Computed values

Se2S (space group C2) by r2SCAN+rVV10 and r2SCAN => frequency ω of the strongest infrared-active mode 189 1/cm, I_IR of the strongest band 37.4 km/mol, sum of IR intensities 94.9 km/mol, maximum polar LO phonon wavenumber 331 1/cm
ZnNiAl4O8 (space group R3m) by r2SCAN+U and HSE06 => frequency ω of the strongest infrared-active mode 488 1/cm, I_IR of the strongest band 3203 km/mol, sum of IR intensities 10051 km/mol, maximum polar LO phonon wavenumber 837 1/cm
triclinic Ag₆F₂SSe (space group P1) by r2SCAN => frequency ω of the strongest infrared-active mode 260 1/cm, I_IR of the strongest band 221 km/mol, sum of IR intensities 1469 km/mol, maximum polar LO phonon wavenumber 303 1/cm
Y3SbO3 (space group C2/m) by r2SCAN => frequency ω of the strongest infrared-active mode 359 1/cm, I_IR of the strongest band 1899 km/mol, sum of IR intensities 7723 km/mol, maximum polar LO phonon wavenumber 590 1/cm
InSiTe3 (space group C2/m) by r2SCAN+rVV10 and r2SCAN => frequency ω of the strongest infrared-active mode 355 1/cm, I_IR of the strongest band 220 km/mol, sum of IR intensities 952 km/mol, maximum polar LO phonon wavenumber 364 1/cm
cubic CuF₃ (copper fluoride) (space group Im-3) by r2SCAN and HSE06 => frequency ω of the strongest infrared-active mode 548 1/cm, I_IR of the strongest band 1399 km/mol, sum of IR intensities 1628 km/mol, maximum polar LO phonon wavenumber 655 1/cm
orthorhombic PbBi₂Nb₂O₉ (lead bismuth niobium oxide) (space group Cmc2₁) by r2SCAN => frequency ω of the strongest infrared-active mode 552 1/cm, I_IR of the strongest band 2948 km/mol, sum of IR intensities 23441 km/mol, maximum polar LO phonon wavenumber 883 1/cm
tetragonal BiCuOS (space group P4/nmm) by r2SCAN => frequency ω of the strongest infrared-active mode 100 1/cm, I_IR of the strongest band 1284 km/mol, sum of IR intensities 4106 km/mol, maximum polar LO phonon wavenumber 517 1/cm
double perovskite CoMnO₆Y₂ by r2SCAN+U and HSE06 => frequency ω of the strongest infrared-active mode 452 1/cm, I_IR of the strongest band 1187 km/mol, sum of IR intensities 9015 km/mol, maximum polar LO phonon wavenumber 686 1/cm
alpha-HgI2 (space group P42/nmc) by r2SCAN+rVV10 and r2SCAN => frequency ω of the strongest infrared-active mode 101 1/cm, I_IR of the strongest band 148 km/mol, sum of IR intensities 213 km/mol, maximum polar LO phonon wavenumber 133 1/cm
monoclinic CaSeO₄·2H₂O (space group C2/c) by r2SCAN+rVV10 and r2SCAN => frequency ω of the strongest infrared-active mode 3575 1/cm, I_IR of the strongest band 3008 km/mol, sum of IR intensities 9170 km/mol, maximum polar LO phonon wavenumber 3642 1/cm
Pb3(SeO3)2I2 (space group C2/c) by r2SCAN => frequency ω of the strongest infrared-active mode 604 1/cm, I_IR of the strongest band 1311 km/mol, sum of IR intensities 7315 km/mol, maximum polar LO phonon wavenumber 825 1/cm
monoclinic O₁₀Se₂Zn₂ (space group P2₁/c) by r2SCAN and HSE06 => frequency ω of the strongest infrared-active mode 855 1/cm, I_IR of the strongest band 1210 km/mol, sum of IR intensities 5252 km/mol, maximum polar LO phonon wavenumber 990 1/cm
orthorhombic AsCuF₇ (space group Imma) by r2SCAN and HSE06 => frequency ω of the strongest infrared-active mode 607 1/cm, I_IR of the strongest band 565 km/mol, sum of IR intensities 1993 km/mol, maximum polar LO phonon wavenumber 792 1/cm
rhombohedral Mg₂ScNbO₆ (magnesium scandium niobium oxide) (space group R3) by r2SCAN => frequency ω of the strongest infrared-active mode 407 1/cm, I_IR of the strongest band 1591 km/mol, sum of IR intensities 11476 km/mol, maximum polar LO phonon wavenumber 791 1/cm
orthorhombic MgZnTe₂ (magnesium zinc telluride) (space group Pmn2₁) by r2SCAN+rVV10 and r2SCAN => frequency ω of the strongest infrared-active mode 246 1/cm, I_IR of the strongest band 180 km/mol, sum of IR intensities 802 km/mol, maximum polar LO phonon wavenumber 294 1/cm
triclinic CaCoO₇P₂ (space group P-1) by r2SCAN+U and HSE06 => frequency ω of the strongest infrared-active mode 1131 1/cm, I_IR of the strongest band 1181 km/mol, sum of IR intensities 7518 km/mol, maximum polar LO phonon wavenumber 1242 1/cm
orthorhombic LaInO3 (space group Pnma) by r2SCAN => frequency ω of the strongest infrared-active mode 342 1/cm, I_IR of the strongest band 718 km/mol, sum of IR intensities 4158 km/mol, maximum polar LO phonon wavenumber 609 1/cm
Zn2SnGeAs4 (space group I-4) by r2SCAN => frequency ω of the strongest infrared-active mode 257 1/cm, I_IR of the strongest band 461 km/mol, sum of IR intensities 1218 km/mol, maximum polar LO phonon wavenumber 268 1/cm
rhombohedral CaZrO₃ (calcium zirconium oxide) (space group R-3) by r2SCAN => frequency ω of the strongest infrared-active mode 296 1/cm, I_IR of the strongest band 1788 km/mol, sum of IR intensities 4783 km/mol, maximum polar LO phonon wavenumber 695 1/cm
Na2SO3 (space group P-3) by r2SCAN => frequency ω of the strongest infrared-active mode 948 1/cm, I_IR of the strongest band 1335 km/mol, sum of IR intensities 2152 km/mol, maximum polar LO phonon wavenumber 1040 1/cm
monoclinic PtSnSe₄ (platinum tin selenide) (space group P2/m) by r2SCAN+rVV10 and r2SCAN => frequency ω of the strongest infrared-active mode 135 1/cm, I_IR of the strongest band 224 km/mol, sum of IR intensities 908 km/mol, maximum polar LO phonon wavenumber 235 1/cm
monoclinic Mg₇O₂₄Si₈ (space group C2/m) by r2SCAN => frequency ω of the strongest infrared-active mode 985 1/cm, I_IR of the strongest band 3859 km/mol, sum of IR intensities 25605 km/mol, maximum polar LO phonon wavenumber 1180 1/cm
orthorhombic CaMg₂MoN₄ (calcium magnesium molybdenum nitride) (space group Pmn2₁) by r2SCAN => frequency ω of the strongest infrared-active mode 723 1/cm, I_IR of the strongest band 2229 km/mol, sum of IR intensities 8459 km/mol, maximum polar LO phonon wavenumber 901 1/cm
triclinic B₂O₅Sr₂ (space group P-1) by r2SCAN => frequency ω of the strongest infrared-active mode 1346 1/cm, I_IR of the strongest band 2413 km/mol, sum of IR intensities 6592 km/mol, maximum polar LO phonon wavenumber 1479 1/cm
α-PbO2-type F₂Zn by r2SCAN => frequency ω of the strongest infrared-active mode 341 1/cm, I_IR of the strongest band 153 km/mol, sum of IR intensities 676 km/mol, maximum polar LO phonon wavenumber 507 1/cm
MnC4N6 (space group P42/mnm) by r2SCAN and HSE06 => frequency ω of the strongest infrared-active mode 2246 1/cm, I_IR of the strongest band 5489 km/mol, sum of IR intensities 7750 km/mol, maximum polar LO phonon wavenumber 2342 1/cm
Sr3LaMn2W2O12 (space group P1) by r2SCAN+U and HSE06 => frequency ω of the strongest infrared-active mode 286 1/cm, I_IR of the strongest band 1844 km/mol, sum of IR intensities 20410 km/mol, maximum polar LO phonon wavenumber 797 1/cm
monoclinic NaP₂S₆Sb (space group P2₁) by r2SCAN => frequency ω of the strongest infrared-active mode 672 1/cm, I_IR of the strongest band 449 km/mol, sum of IR intensities 3276 km/mol, maximum polar LO phonon wavenumber 686 1/cm
SrZrN2 (space group R-3m) by r2SCAN => frequency ω of the strongest infrared-active mode 164 1/cm, I_IR of the strongest band 3913 km/mol, sum of IR intensities 8893 km/mol, maximum polar LO phonon wavenumber 570 1/cm
monoclinic CaHPO₃·H₂O (space group P2₁/c) by r2SCAN+rVV10 and r2SCAN => frequency ω of the strongest infrared-active mode 3442 1/cm, I_IR of the strongest band 1501 km/mol, sum of IR intensities 6660 km/mol, maximum polar LO phonon wavenumber 3494 1/cm
monoclinic Ca₂Ag₃TaO₆ (calcium silver tantalum oxide) (space group C2/m) by r2SCAN => frequency ω of the strongest infrared-active mode 530 1/cm, I_IR of the strongest band 3570 km/mol, sum of IR intensities 9076 km/mol, maximum polar LO phonon wavenumber 693 1/cm